The (203) facet of Sr2CuTeF3 in P4/nmm, #129 was studied in r2SCAN, where its E_surf equals 0.52 J m-2.

Within r2SCAN, RbSc2Zr6Ta2O2N9 in P-3m1, #164 is found to have a ΔH_f of -2.01 eV/atom.